With r2SCAN, we obtain for hexagonal ZrTiN2 (10-11) in P6_3/mmc an E_surf of 2.29 J/m^2.
Calculations on orthorhombic BaHgSe2 (001) in Pnma with the study of adsorption in HSE06+D4 (starting from r2SCAN+rVV10's structures) yield an E_ads(O) from HSE06+D4 of 1.81 eV, an E_ads(S) from HSE06+D4 of 0.33 eV and a HSE06-D4 adsorption energy of O relative to that of S of 1.48 eV.
Calculations on trigonal Ta2Nb2C3As2 (0001) in P-3m1 with r2SCAN (remark: on (0001), next to As) yield a r2SCAN E_act for surface dissociation of H2O (gas-phase initial state) of 1.49 eV, a DFT-r2SCAN reaction barrier for H2O dissociation from the adsorbed molecular precursor of 1.68 eV, an E_TS for H2O dissociation in r2SCAN of 1.49 eV and a r2SCAN dissociative adsorption energy of H2O (adjacent fragments) of 1.36 eV.
With r2SCAN+U, we obtain for rhombohedral MgNiO3 in R-3 a computed electronic band gap of 1.90 eV.
Calculations on monoclinic Zn2Be8PoTe9 in Cm with r2SCAN+rVV10 yield a magnetic moment per atom of 0.00 μB per atom.
With r2SCAN+rVV10, we obtain for rhombohedral Pb13TcS14 (2-1-13) in R-3 an E_surf of 0.40 J/m^2.
With r2SCAN+rVV10, we obtain for triclinic CdIn6SnTe8Se4 in P1 a B_0 of 24 GPa.
With revTPSS, we obtain for hexagonal LaMg4Zn in P-6m2 a mean atomic volume of 23.8 A^3/atom.
Calculations on orthorhombic InTe3 (010) in Cmcm with r2SCAN+rVV10 yield an E_surf of 0.20 J/m^2.
With r2SCAN, we obtain for orthorhombic Os2Ga5Si in Fmmm a mean atomic volume of 17.5 A^3/atom.
With r2SCAN+rVV10, we obtain for monoclinic Ba3SrC6 (111) in Cm (remark: may be polar) an E_surf of 0.86 J/m^2.
With r2SCAN+rVV10, we obtain for triclinic MgNiIn4Al4F30 in P-1 a shear modulus μ of 40 GPa and an elastic modulus (E) of 91 GPa.
With r2SCAN, we obtain for cubic Co2NbGe in Fm-3m a crystallographic density D_x of 8.99 g/cm³, an energy above the convex hull of competing phases of 186 meV atom⁻¹, a cohesion energy of 5.12 eV atom⁻¹ and a DOS(E_F) of 0.30 per eV per atom.
With r2SCAN, we obtain for orthorhombic La3AlTe6 in P2_12_12 a crystallographic density D_x of 6.12 g/cm³ and a cohesion energy of 4.44 eV atom⁻¹.
Calculations on L10 TiIr with PBEsol yield a crystallographic density D_x of 13.65 g/cm³, an energy above the convex hull of competing phases of 17 meV atom⁻¹ and a DOS(E_F) of 1.04 per eV per atom.
With a learned potential, on slabs that it relaxed and DFT didn't, we obtain for FeAlO3 in C2/m an average surface energy of the equilibrium crystal shape from slabs relaxed with a machine-learned potential rather than DFT of 1.09 J/m^2, a surface area share of the dominant form in the equilibrium morphology (slabs relaxed by ML potential, not DFT) of 44 %, a flatness of the Wulff construction from slabs optimized with a machine-learned interatomic potential and not with DFT of 1.55, an equilibrium crystal shape (ECS) elongation from MLFF-relaxed slabs without DFT relaxation of 1.26 and an equilibrium morphology sphericity (slabs optimised by ML potential, not by DFT) of 0.82.